HSE06-D3(BJ)//r2SCAN+rVV10 predicts that the reaction N-H* + Zr(NMe2)4 → N-Zr(NMe2)3* + HNMe2 (first ligand exchange) on SiO$_{2}$(101) (α-cristobalite, 4.9 NH$_{2}$/nm²) (1.63 nm² cell) (remark: not checked against measurements; the surface is metastable, as it has a lower form) has an adsorption energy before reaction (negative if bound) of -1.03 eV, a net reaction energy including product desorption, from separated reactants to separated products of -0.53 eV, an E(separated products, best site found) − E(separated reactants) of -0.87 eV, an energy of reaction from isolated reactants to adsorbed products, before any product desorbs of -1.48 eV and a ΔE$_{des}$ of the gaseous product of 0.95 eV. r2SCAN+rVV10 gives the reaction Si-H* + SiHCl3 → Si-Cl* + SiH2Cl2 (ligand's swap with surface hydrogen) on hydrogen-passivated Si(100)-2×1 surface with one H bonded to each dimer Si atom (1.18 nm² cell) (remark: not checked against measurements) a reactant adsorption energy (negative if bound) of -0.31 eV, a reaction energy after byproduct desorption, relative to the separated reactants of 0.03 eV, an E(adsorbed products before desorption) − E(separated reactants) of -0.24 eV and an energy required to desorb the gaseous product of 0.26 eV.